Simulation summary

I4_1/amd Sn (101)/I4/mmm HfH2 (101) interface, coincidence cell 2 / r2SCAN+rVV10 / work of separation W_sep 1.91 J/m² / shortest film–substrate distance 2.77 Å / work function of Sn minus that of HfH2 0.456 eV